Sr₂NiAuIn₄ intermetallic (Amm2, no. 38) by DFT (r2SCAN) => ratio of absorption cross-section to particle volume for a small sphere suspended in water at wavelengths of 400 to 700 nm 16 μm²/μm³, ratio of absorption cross-section to particle volume for a small sphere suspended in water at wavelengths of 700 to 1350 nm 6.4 μm²/μm³
V5Ir (Cmmm) by DFT (r2SCAN) => ratio of absorption cross-section to particle volume for a small sphere suspended in water at wavelengths of 400 to 700 nm 9.6 μm²/μm³, ratio of absorption cross-section to particle volume for a small sphere suspended in water at wavelengths of 700 to 1350 nm 3.4 μm²/μm³